First-principles data

## gas-phase reaction MoOF3 + SiH4 → Mo(O)HF2 + SiH3F
CCSD(T)//PBE0-D3(BJ) results
remark: not checked against measurements
enthalpy change of the reaction at 298 K: -57.8 kJ mol⁻¹

## a-SiO2 (4.1 OH/nm²), RuO4 adsorbed on a full inhibitor layer of HCOOH (bound by HCOOH + OH* → CHO2* + H2O; 4.1 per nm²), less one molecule per cell,, surface cell area 1.45 nm²
transition-state theory on optB88-vdW//r2SCAN+rVV10 results
remark: not checked against measurements; one patch of a glass that a learned potential made; the slab has a lower form; with estimated vibrations
Arrhenius activation energy E_a,des for desorption of the intact molecule, T = 250 °C: 0.64 eV
log10(k_des/s⁻¹) for molecular desorption at 150 °C: 7.8
log10(k_des/s⁻¹) for molecular desorption at 250 °C: 9.3
log10(k_des/s⁻¹) for molecular desorption at 350 °C: 10.2

## WSi2 (space group I4/mmm), randomly distributed C interstitials, 12.2 defects per 100 lattice sites
r2SCAN on PBEsol geometries results
remark: the interstitials may not be on their most stable site; a cell changed shape, which a film might not allow
g(E_F), electronic density of states per atom at the Fermi level: 0.20 states/(eV atom)

## reaction Ti(N(CH3)2)2* → Ti(N(CH3)2)* + N(CH3)2* on Si/Ti-terminated Ti5Si3(0001)
optB88-vdW//rev-vdW-DF2 results
remark: the same calculation in rev-vdW-DF2 missed its lab check; the program warned about an electronic state
energy barrier for the surface reaction from the adsorbed initial state: 0.62 eV

## F on O's site in amorphous In-Ga-Zn oxide (In:Ga:Zn = 3:1:2), at an O site originally bonded to In at 2.08 Å, In at 2.16 Å, In at 2.20 Å, In at 2.28 Å
DD-PBE0 results
remark: a learned potential made the glass; not checked against measurements; one site in one model
transition level ε(+/-) measured down from the CBM: -0.28 eV

## amorphous InGaZnO4, Zn atom (bonded to 4 O; 3.41 Å from the defect) at interstitial H (charge -1; as a hydroxyl; nearest metals Zn at 2.3 Å, Ga at 2.5 Å, Zn at 2.8 Å, Ga at 2.9 Å and Ga at 3.2 Å)
LAK on r2SCAN geometries results
remark: such values missed their lab check; a learned potential made the glass; it may ionize in a larger cell; metals trap two of the electrons, and in HSE06 such forms are almost never as stable as charge +1; includes a lasting rearrangement of the glass
electric quadrupole interaction constant C_Q(⁶⁷Zn): 32.2 MHz

## reaction cyclo[CH2CH2CH2CH2CH]* → cyclo[CH2CH2CH2CHCH]* + H* on Si-terminated ZrSi2(021) (axes c < a < b)
harmonic transition-state theory on RPBE//rev-vdW-DF2 results
log10 of the rate constant of the forward reaction in s⁻¹ at 200 °C: -3.2
log10 of the rate constant of the forward reaction in s⁻¹ at 300 °C: -0.4
log10 of the rate constant of the forward reaction in s⁻¹ at 400 °C: 1.5
log10 of the backward rate constant in site⁻¹ s⁻¹ at 300 °C and unit coverages: 1.8

## surface-bound NH3 on the (110) facet of molybdenum, supercell area of 1.12 nm²
harmonic free energies on r2SCAN+rVV10//rev-vdW-DF2 results
remark: rough, and ignores reactions
equilibrium adsorbate coverage at 200 °C, p(NH3) = 10 Pa: 0.9 per nm²
equilibrium adsorbate coverage at 300 °C, p(NH3) = 10 Pa: 0.0 per nm²
equilibrium adsorbate coverage at 400 °C, p(NH3) = 10 Pa: 0.0 per nm²